DFT results

WC run on AlB₃N₄ (R3m, no. 160), (112̄0) surface plane, 6.7 Å film (remark: doubtful: it includes the strain energy of another functional's geometry) finished: surface energy = 1.9 J m⁻²
PBEsol run on GaAlInP₂As (C2, no. 5) finished: bulk modulus K = 74 GPa
r2SCAN+D3(BJ)-ATM run on chalcopyrite AgGaSe2 (I-42d), Ru substituting for Ga, 1 in 10 finished: cell spin magnetic moment = 1 μ_B, highest spin magnetic moment among all atomic sites = 0.712 μ_B
PBEsol run on ZnNa₂SiSe₄ (I4̄, no. 82) finished: C44 = 16.94 GPa
LDA run on Al₃GaInP₅ (Imm2, no. 44) finished: calculated bandgap = 1.4 eV
HISS run on AlFeLa₂O₆ (I4/m, no. 87), (100) surface plane, 5.4 Å film (remark: not the ground state) finished: net magnetic moment μ = 0.5 μ_B/atom
optB88-vdW run on Ni₇Ta (P6̄m2, no. 187), Pd dopant on a Ni site (site 1 of 3), 1 in 21 (remark: doubtful: it includes the strain energy of another functional's geometry) finished: substitution energy = -0.1 eV
r2SCAN run on K2ScSbTe4 (P2/m) finished: VRH shear modulus G = 19.30 GPa, Hill Young's modulus E_H = 47.97 GPa, Hill-averaged Poisson ratio = 0.243, polycrystalline longitudinal sound velocity = 3.528 km s⁻¹, polycrystalline transverse sound velocity = 2.055 km s⁻¹, θ_D from the mean sound velocity = 208.9 K